Calculated properties

In3AlO6 (R3), -0.75% uniaxial strain along [1-100] | DFT (PBEsol) (remark: doubtful) | m_h* (harmonic average over directions) 2.781 m0
Al3PAs2 (Cm) | DFT (PBE) | m_h* (harmonic average over directions) 0.274 m0
monoclinic yttrium niobate (P2/c, no. 13) | DFT (PBEsol) | m_h* (harmonic average over directions) 1.726 m0 | polycrystalline shear modulus in the Voigt-Reuss-Hill approximation 69.51 GPa | polycrystalline Young's modulus (Hill) 182.3 GPa | Hill-averaged Poisson ratio 0.311 | longitudinal wave velocity of the polycrystalline aggregate 6.694 km s⁻¹
rhombohedral Sc2In3Al2N7 (R3m, no. 160), +1% uniaxial strain along [0001] | r2SCAN meta-GGA | m_h* (harmonic average over directions) 0.606 m0 | E(ε) − E(0) 1.309 meV atom⁻¹ | uniaxial normal stress (compression negative) 4.107 GPa
monoclinic BaNCTeCl (P21/m, no. 11), +2.4% biaxial strain in the (100) plane, other dimensions held | mBJ (remark: doubtful) | m_h* (harmonic average over directions) 2.286 m0
perovskite cesium cadmium fluoride, +1% biaxial strain in the (001) plane | r2SCAN meta-GGA (remark: doubtful) | m_h* (harmonic average over directions) 1.012 m0
tetragonal RbKBrI (P4/mmm, no. 123), +2.4% biaxial strain in the (001) plane | DFT (PBE) | m_h* (harmonic average over directions) 1.376 m0 | E(ε) − E(0) 4.070 meV atom⁻¹ | average in-plane stress (tensile positive) 0.579 GPa
monoclinic SnGe3Se4 (Pm, no. 6) | DFT-LDA | m_h* (harmonic average over directions) 0.330 m0 | polycrystalline shear modulus in the Voigt-Reuss-Hill approximation 23.87 GPa | polycrystalline Young's modulus (Hill) 59.50 GPa | Hill-averaged Poisson ratio 0.246
tetragonal Ba2S3 (I41md, no. 109), +4.5% uniaxial strain along [001] | vdW-DF-cx | m_h* (harmonic average over directions) 1.415 m0 | E(ε) − E(0) 9.722 meV atom⁻¹ | uniaxial normal stress (compression negative) 2.387 GPa
ZrTiO4 (P-4m2), at 8 GPa | mBJ (remark: doubtful) | m_h* (harmonic average over directions) 1.415 m0
rhombohedral Al4As3Sb (R3m, no. 160), at 2 GPa | DFT (PBE) | m_h* (harmonic average over directions) 0.258 m0
hexagonal B2NP (P-6m2, no. 187), at 3 GPa | PBE+D3(BJ) | m_h* (harmonic average over directions) 0.091 m0
trigonal PbSiN2 (P3m1, no. 156), +0.5% biaxial strain in the (0001) plane | PBE+D3(BJ) | m_h* (harmonic average over directions) 0.450 m0 | E(ε) − E(0) 0.740 meV atom⁻¹ | average in-plane stress (tensile positive) 1.680 GPa
orthorhombic Ge5Si (Imm2, no. 44), -0.75% biaxial strain in the (001) plane | r2SCAN meta-GGA | m_h* (harmonic average over directions) 0.101 m0 | E(ε) − E(0) 1.176 meV atom⁻¹ | average in-plane stress (tensile positive) -1.141 GPa
SnSi5 (Imm2) | DFT (PBE) | m_h* (harmonic average over directions) 0.186 m0
rhombohedral ScZnAlO4 (R3m, no. 160), +1.5% biaxial strain in the (0001) plane | DFT-LDA (remark: doubtful) | m_h* (harmonic average over directions) 1.624 m0
Li2VNbO6 (P4/m), on the lattice of Li2TaNbO6 | DFT (PBEsol) (remark: doubtful) | m_h* (harmonic average over directions) 1.827 m0
orthorhombic Sn2GeSiO8 (Imm2, no. 44), -2.4% biaxial strain in the (001) plane | DFT (PBE) | m_h* (harmonic average over directions) 1.366 m0 | E(ε) − E(0) 12.37 meV atom⁻¹ | average in-plane stress (tensile positive) -7.723 GPa
orthorhombic Ba3SrZr2O8 (Amm2, no. 38), +3% uniaxial strain along [001] | DFT (PBEsol) (remark: doubtful) | m_h* (harmonic average over directions) 1.796 m0
orthorhombic Cd4SeTe3 (Pmm2, no. 25) | r2SCAN meta-GGA | m_h* (harmonic average over directions) 0.219 m0
orthorhombic CuBiSCl2 (Cmcm, no. 63) | PBEsol+D3(BJ) (remark: doubtful) | m_h* (harmonic average over directions) 1.160 m0
orthorhombic BaSrZrTiO6 (Pmmm, no. 47), at 6 GPa | DFT (PBE) | m_h* (harmonic average over directions) 1.249 m0
monoclinic Cd4Zn2Se3Te3 (Cm, no. 8) | DFT (PBE) | m_h* (harmonic average over directions) 0.156 m0
orthorhombic InGa3P2As2 (Pmm2, no. 25), +0.5% biaxial strain in the (001) plane | DFT (PBEsol) | m_h* (harmonic average over directions) 0.110 m0 | E(ε) − E(0) 0.341 meV atom⁻¹ | average in-plane stress (tensile positive) 0.552 GPa